Simulation summary

We ran r²SCAN on LaNiIrGe₂ (space group P4/nmm) and found that its occupation n_5d per Ir atom is 8.0, its mean energy of the filled iridium 5d states measured from the Fermi level is -3.08 eV, its occupation n_4s per Ge atom is 1.4, its mean energy of the filled germanium 4s states measured from the Fermi level is -9.12 eV, its occupation n_4p per Ge atom is 2.9 and its mean energy of the filled germanium 4p states measured from the Fermi level is -3.60 eV. When Ir₃InAl₂ (space group P4/mmm) is calculated with r²SCAN, the occupation n_3p per Al atom is 2.1 and the mean energy of the filled aluminum 3p states measured from the Fermi level is -5.05 eV. When SrLaNi₂Ge₄ (space group Amm2) is calculated with r²SCAN, the occupation n_5d per La atom is 2.2, the mean energy of the filled lanthanum 5d states measured from the Fermi level is -2.69 eV, the occupation n_4f per La atom is 0.2, the mean energy of the filled lanthanum 4f states measured from the Fermi level is -1.78 eV, the occupation n_3d per Ni atom is 8.9 and the mean energy of the filled nickel 3d states measured from the Fermi level is -2.07 eV. We ran r²SCAN on YPd₄Ge (space group Pmma) and found that its occupation n_4p per Ge atom is 2.7 and its mean energy of the filled germanium 4p states measured from the Fermi level is -4.51 eV. When Ni₁₂Sn₃Si (space group P4/mmm) is calculated with r²SCAN, the occupation n_3p per Si atom is 3.0 and the mean energy of the filled silicon 3p states measured from the Fermi level is -5.04 eV. We ran r²SCAN on KTcF₅ (space group C2/c) and found that its occupation n_3p per K atom is 6.0, its band center ε_3p − E_VBM of occupied K states is -11.46 eV, its occupation n_4d per Tc atom is 4.5, its band center ε_4d − E_VBM of occupied Tc states is -3.55 eV, its occupation n_2p per F atom is 5.6 and its band center ε_2p − E_VBM of occupied F states is -4.28 eV. We ran r²SCAN on CsAgTc2O8 (space group C2/m) and found that its occupation n_5p per Cs atom is 6.0, its band center ε_5p − E_VBM of occupied Cs states is -6.31 eV, its occupation n_4d per Ag atom is 9.8, its band center ε_4d − E_VBM of occupied Ag states is -1.26 eV, its occupation n_4d per Tc atom is 4.2 and its band center ε_4d − E_VBM of occupied Tc states is -5.38 eV. When LaEu₂Pt₃Pb₃ (space group Amm2) is calculated with r²SCAN, the occupation n_4f per Eu atom is 6.8, the mean energy of the filled europium 4f states measured from the Fermi level is -0.32 eV, the occupation n_5d per Pt atom is 9.0, the mean energy of the filled platinum 5d states measured from the Fermi level is -3.15 eV, the occupation n_6s per Pb atom is 1.5 and the mean energy of the filled lead 6s states measured from the Fermi level is -8.89 eV. When MgGaSn4 (space group P21/c) is calculated with r²SCAN, the occupation n_4s per Ga atom is 1.4, the mean energy of the filled gallium 4s states measured from the Fermi level is -5.52 eV, the occupation n_4p per Ga atom is 2.0, the mean energy of the filled gallium 4p states measured from the Fermi level is -3.82 eV, the occupation n_5s per Sn atom is 1.6 and the mean energy of the filled tin 5s states measured from the Fermi level is -6.73 eV. We ran r²SCAN on Cu₆GaAl (space group Pmm2) and found that its occupation n_3p per Al atom is 2.8 and its mean energy of the filled aluminum 3p states measured from the Fermi level is -3.97 eV. When Sr₂AgZn₃ (space group Imm2) is calculated with r²SCAN, the occupation n_4d per Ag atom is 9.9, the mean energy of the filled silver 4d states measured from the Fermi level is -5.03 eV, the occupation n_3d per Zn atom is 10 and the mean energy of the filled zinc 3d states measured from the Fermi level is -7.37 eV. When CaRhAs (space group P6̄2m) is calculated with r²SCAN, the occupation n_4d per Rh atom is 8.5, the mean energy of the filled rhodium 4d states measured from the Fermi level is -2.18 eV, the occupation n_4s per As atom is 1.7, the mean energy of the filled arsenic 4s states measured from the Fermi level is -11.01 eV, the occupation n_4p per As atom is 4.2 and the mean energy of the filled arsenic 4p states measured from the Fermi level is -2.98 eV. When ZrPd₇Ga₂ (space group I4/mmm) is calculated with r²SCAN, the occupation n_4p per Ga atom is 2.1 and the mean energy of the filled gallium 4p states measured from the Fermi level is -3.61 eV. When Fr₂VOF₄·H₂O (space group C2/c) is calculated with r2SCAN+U, the occupation n_2p per F atom is 5.7 and the band center ε_2p − E_VBM of occupied F states is -4.19 eV. We ran r2SCAN+rVV10 on KCuZrTeS₂ (space group Cmcm) and found that its occupation n_3p per K atom is 6.0, its mean energy of the filled potassium 3p states measured from the Fermi level is -15.03 eV, its occupation n_3d per Cu atom is 9.7, its mean energy of the filled copper 3d states measured from the Fermi level is -3.35 eV, its occupation n_4d per Zr atom is 2.7 and its occupation n_5s per Te atom is 1.8. We ran r²SCAN on Sc₂Ru₅ZnB₂ (space group P4/mbm) and found that its occupation n_2p per B atom is 2.4 and its mean energy of the filled boron 2p states measured from the Fermi level is -3.87 eV. We ran r²SCAN on Ca₇InN₄ (space group Pbam) and found that its occupation n_5s per In atom is 1.6, its mean energy of the filled indium 5s states measured from the Fermi level is -5.10 eV, its occupation n_5p per In atom is 2.7, its mean energy of the filled indium 5p states measured from the Fermi level is -1.13 eV, its occupation n_2p per N atom is 4.9 and its mean energy of the filled nitrogen 2p states measured from the Fermi level is -1.34 eV. We ran r²SCAN on BaZn2(SeO3)2Cl2 (space group R-3m) and found that its occupation n_3p per Cl atom is 5.7, its band center ε_3p − E_VBM of occupied Cl states is -1.74 eV, its occupation n_2p per O atom is 5.0 and its band center ε_2p − E_VBM of occupied O states is -2.74 eV. We ran r2SCAN+rVV10 on C12H14CdN4O6 (space group P-1) and found that its occupation n_4d per Cd atom is 10, its band center ε_4d − E_VBM of occupied Cd states is -5.87 eV, its occupation n_2p per C atom is 2.6, its band center ε_2p − E_VBM of occupied C states is -5.08 eV, its occupation n_2p per O atom is 4.9 and its band center ε_2p − E_VBM of occupied O states is -2.94 eV. When C₁₈H₁₈FNO (space group P1̄) is calculated with r2SCAN+rVV10, the occupation n_2p per C atom is 2.8, the band center ε_2p − E_VBM of occupied C states is -5.31 eV, the occupation n_1s per H atom is 0.7, the band center ε_1s − E_VBM of occupied H states is -5.94 eV, the occupation n_2p per O atom is 4.4 and the band center ε_2p − E_VBM of occupied O states is -4.09 eV. We ran r2SCAN+rVV10 on Sr2MgPt (space group R3m) and found that its occupation n_5d per Pt atom is 9.6 and its mean energy of the filled platinum 5d states measured from the Fermi level is -3.11 eV. When La₁₄Co₃Au₆ (space group P3m1) is calculated with r²SCAN, the occupation n_5d per La atom is 2.3, the mean energy of the filled lanthanum 5d states measured from the Fermi level is -1.55 eV, the occupation n_4f per La atom is 0.2, the mean energy of the filled lanthanum 4f states measured from the Fermi level is -1.57 eV, the occupation n_3d per Co atom is 7.9 and the mean energy of the filled cobalt 3d states measured from the Fermi level is -1.70 eV. When SrCdMn₂F₈ (space group Cmmm) is calculated with r2SCAN+U, the occupation n_4d per Cd atom is 10, the band center ε_4d − E_VBM of occupied Cd states is -7.01 eV, the occupation n_3d per Mn atom is 5.1, the band center ε_3d − E_VBM of occupied Mn states is -1.84 eV, the occupation n_2p per F atom is 5.8 and the band center ε_2p − E_VBM of occupied F states is -4.08 eV. We ran r²SCAN on La₂Ti₂O₇ (lanthanum dititanate) (space group C2/m) and found that its occupation n_2p per O atom is 4.8 and its band center ε_2p − E_VBM of occupied O states is -1.51 eV.